DFT results

r2SCAN predicts that Sn substituting for Si at the (113) twin boundary in C54 TiSi2 (1.4 solute atoms per nm², with a the shortest axis and c the longest) has a nearest-neighbour Sn–Si spacing (minimum) of 2.80 Å, a nearest-neighbour Sn–Ti spacing (minimum) of 2.81 Å, a QTAIM (Bader) atomic charge of the Sn solute of -0.10 e and an expansion normal to the boundary relative to the clean boundary of 0.06 Å.